Within DFT (r2SCAN), Sc5GeO5 (C2/m) is found to have a worst-axis resistivity scaling figure of merit ρ0 × λ of 75.8 ×10⁻¹⁶ Ω m².
Within DFT (r2SCAN), CuIr2Ca2 (Immm) is found to have a worst-axis resistivity scaling figure of merit ρ0 × λ of 63.0 ×10⁻¹⁶ Ω m².
Au2Cu2Mn (C2/m) was studied in DFT (r2SCAN), where its worst-axis resistivity scaling figure of merit ρ0 × λ equals 11.2 ×10⁻¹⁶ Ω m² and its spin polarization of the current equals 43 %.
Within DFT (r2SCAN), CuLa2Si3 (Imm2) is found to have a worst-axis resistivity scaling figure of merit ρ0 × λ of 31.6 ×10⁻¹⁶ Ω m² and a spin polarization of the current of -1 %.
Ca3Cr3N5 (P-1) was studied in DFT (r2SCAN), where its worst-axis resistivity scaling figure of merit ρ0 × λ equals 219 ×10⁻¹⁶ Ω m².
BiLa4TeSe2 (P2/m) was studied in r²SCAN+rVV10, where its worst-axis resistivity scaling figure of merit ρ0 × λ equals 34.9 ×10⁻¹⁶ Ω m².
Within DFT (r2SCAN), Ag2PdSr4 (C2/m) is found to have a worst-axis resistivity scaling figure of merit ρ0 × λ of 40.3 ×10⁻¹⁶ Ω m².
MnV2 (Cmcm) was studied in DFT (r2SCAN), where its worst-axis resistivity scaling figure of merit ρ0 × λ equals 18.9 ×10⁻¹⁶ Ω m² and its spin polarization of the current equals 20 %.